Computed values

When phosphorus-doped ZnSe (F-43m) with a dopant concentration of 6.9×10²⁰ atoms/cm³ (3.12% of the selenium replaced) (periodic array of neutral dopants, at the undoped r2SCAN lattice, no spin-orbit coupling) is calculated with TASK on r²SCAN geometries (remark: not checked against measurements), the Fermi level below the valence band edge is 0.121 eV and the Fermi level below the conduction band edge is 2.878 eV. We ran HSE06 on r²SCAN+rVV10 geometries on 2H-MoTe2:Sb (P63/mmc, [Sb] = 5.4×10²⁰ cm⁻³, 2.08% of Te sites) (bulk layered crystal, periodic array of neutral dopants, at the undoped r2SCAN+rVV10 lattice, no spin-orbit coupling) (remark: not checked against measurements) and found that its Fermi level below the valence band edge (undoped host with as many holes in rigid bands) is 0.141 eV and its density of states at the Fermi level (undoped host with as many holes in rigid bands) is 7.5e+21 per eV per cm³. We ran TASK on r²SCAN geometries on carbon-doped AlAs (F-43m) with a dopant concentration of 3.4×10²⁰ atoms/cm³ (1.56% of the arsenic replaced) (periodic array of neutral dopants, at the undoped r2SCAN lattice, no spin-orbit coupling) (remark: not checked against measurements) and found that its Fermi level below the valence band edge (undoped host with as many holes in rigid bands) is 0.091 eV and its density of states at the Fermi level (undoped host with as many holes in rigid bands) is 5.6e+21 per eV per cm³. We ran TASK on r²SCAN geometries on carbon-doped GaSb (F-43m) with a dopant concentration of 2.7×10²⁰ atoms/cm³ (1.56% of the antimony replaced) (periodic array of neutral dopants, at the undoped r2SCAN+rVV10 lattice, no spin-orbit coupling) (remark: not checked against measurements) and found that its Fermi level below the valence band edge (undoped host with as many holes in jellium) is 0.175 eV.